r2SCAN+rVV10 gives a C atom (in a molecule with no bond to the surface; bonded to H and 2 C; one of 5 alike) of intact adsorbed SiPh(OMe)3 on a-SiO2 with OH coverage of 4.1 nm⁻² (coverage 0.69 per nm²) (remark: one small patch, and a learned potential made the glass; the surface is metastable, as it has a lower form) a bond length C-H of 1.08 Å, a bond length C-C of 1.39 Å and a height above the adsorbate-free surface's top heavy atom of -1.6 Å.
r2SCAN+rVV10 gives a C atom (bonded to H, O and C, and to O of the surface) of intact adsorbed MeCHO on a-HfO2 with OH coverage of 6.7 nm⁻² (coverage 0.84 per nm²) (remark: one small patch, and a learned potential made the glass; a bond of the surface opens) a bond length C-H of 1.10 Å, a bond length C-O of 1.39 Å, a bond length C-C of 1.50 Å, a bond length C-O (to the surface) of 1.45 Å and a height above the adsorbate-free surface's top heavy atom of -0.7 Å.
r2SCAN+rVV10 predicts that a C atom (in C9H15Pt; bonded to 3 H and Pt; C-Pt 2.05 Å) of the adsorbed product of the step Pt(MeCp)Me3 → C9H15Pt* + H* (Pt(MeCp)Me3 dissociates at a C-H bond of the ring's methyl) on pristine Ir(111) (coverage 0.98 per nm²) (remark: the product may have lower forms) has a bond length C-H of 1.09 Å and a height above the adsorbate-free surface's top heavy atom of 5.7 Å.
r2SCAN+rVV10 gives a C atom (in CH3O3S, which has no bond to the surface; bonded to 3 H and S) of reacted MeSO3H (split into CH3O3S (with no bond to the surface) and H (on O)) on hydroxylated α-Al2O3(0001), with 15.3 bridging OH per nm² (coverage 0.73 per nm²) (remark: other products may be lower) a bond length C-H of 1.09 Å, a bond length C-S of 1.77 Å and a height above the adsorbate-free surface's top heavy atom of 4.7 Å.
r2SCAN+rVV10 gives a C atom (in C3H7O; bonded to 3 H and C; one of 2 alike) of reacted acetone (turned into C3H7O (with H from the slab, on Si)) on silicon (100) surface in the 2×1 reconstruction with one hydrogen atom bonded to each dimer atom (coverage 0.85 per nm²) (remark: other products may be lower) a bond length C-H of 1.09 Å, a bond length C-C of 1.51 Å and a height above the adsorbate-free surface's top heavy atom of 3.2 Å.
r2SCAN+rVV10 predicts that a C atom (bonded to H, N and C) of intact adsorbed pyridine on pristine Mo(110) (coverage 0.89 per nm²) has a bond length C-H of 1.09 Å, a bond length C-N of 1.38 Å, a bond length C-C of 1.44 Å and a height above the adsorbate-free surface's top heavy atom of 2.2 Å.
r2SCAN+rVV10 predicts that a C atom (bonded to H, 2 C and Ru, and to Ru of the surface) of intact adsorbed Ru(EtCp)2 on clean RuAl(110) (coverage 1.00 per nm²) (remark: partly dissociated, with a bond stretched by over 18%; at best metastable, as a reacted form is lower) has a bond length C-H of 1.15 Å, a bond length C-C of 1.45 Å, a bond length C-Ru of 2.17 Å, a bond length C-Ru (to the surface) of 2.24 Å and a height above the adsorbate-free surface's top heavy atom of 2.3 Å.
r2SCAN+rVV10 predicts that a C atom (bonded to 3 H and O) of intact adsorbed MeOH on clean C54 TiSi2(001) surface (coverage 0.64 per nm²) (remark: the thin slab distorts; the surface is metastable, as it has a lower form) has a bond length C-H of 1.09 Å, a bond length C-O of 1.44 Å and a height above the adsorbate-free surface's top heavy atom of 3.2 Å.
r2SCAN+rVV10 gives a C atom (in C3H7ClSi; bonded to 2 H and 2 C) of reacted Si(nPr)Cl3 (split into C3H7ClSi (on O and Ru) and 2 × Cl (on Ru)) on Ru(0001) with one hcp-bound O atom per four top-layer Ru atoms (2×2 periodicity) (coverage 0.99 per nm²) (remark: other products may be lower) a bond length C-H of 1.09 Å, a shortest bond length C-C of 1.52 Å, a longest bond length C-C of 1.53 Å and a height above the adsorbate-free surface's top heavy atom of 3.0 Å.
r2SCAN+rVV10 gives a C atom (bonded to 2 H, C and S) of intact adsorbed EtSH on clean TiN(100) (coverage 0.86 per nm²) a bond length C-H of 1.09 Å, a bond length C-C of 1.52 Å, a bond length C-S of 1.83 Å and a height above the adsorbate-free surface's top heavy atom of 3.2 Å.
r2SCAN+rVV10 predicts that a C atom (bonded to H, N and C; one of 2 alike) of intact adsorbed pyridine on clean AlN(10-10) (coverage 1.08 per nm²) has a bond length C-H of 1.09 Å, a bond length C-N of 1.35 Å, a bond length C-C of 1.38 Å and a height above the adsorbate-free surface's top heavy atom of 2.6 Å.
r2SCAN+rVV10 predicts that a C atom (bonded to H and 2 C; one of 4 alike) of intact adsorbed MgCp2 on amorphous Si3N4 (NH2: 4.3 nm⁻², NH: 4.3 nm⁻²) (coverage 0.86 per nm²) (remark: one small patch, and a learned potential made the glass; the surface is metastable, as it has a lower form; partly dissociated, with a bond stretched by over 18%) has a bond length C-H of 1.08 Å, a shortest bond length C-C of 1.40 Å, a longest bond length C-C of 1.42 Å and a height above the adsorbate-free surface's top heavy atom of 1.2 Å.
r2SCAN+rVV10 predicts that a C atom (bonded to 3 H and C; one of 2 alike) of gaseous isopropoxodimethylindium (InMe2(OiPr)) (isolated molecule) has a bond length C-H of 1.09 Å and a bond length C-C of 1.52 Å.
r2SCAN+rVV10 predicts that a C atom (bonded to 2 H, O and C; one of 2 alike) of intact adsorbed ethylene glycol on pristine Cu(111) (coverage 1.14 per nm²) has a bond length C-H of 1.10 Å, a bond length C-O of 1.42 Å, a bond length C-C of 1.51 Å and a height above the adsorbate-free surface's top heavy atom of 3.1 Å.
r2SCAN+rVV10 predicts that a C atom (bonded to 3 H and Pt; C-Pt 2.05 Å; one of 2 alike) of intact adsorbed Pt(MeCp)Me3 on bare (010) surface of NiSi (space group Pnma, b < a and b < c) (coverage 0.89 per nm²) (remark: the thin slab distorts; the surface is metastable, as it has a lower form; partly dissociated, with a bond stretched by over 18%; at best metastable, as a reacted form is lower) has a bond length C-H of 1.09 Å and a height above the adsorbate-free surface's top heavy atom of 3.2 Å.
r2SCAN+rVV10 predicts that a C atom (bonded to 2 H and 2 C) of gaseous propionic acid (EtCOOH) (isolated molecule) has a bond length C-H of 1.09 Å, a shortest bond length C-C of 1.50 Å and a longest bond length C-C of 1.52 Å.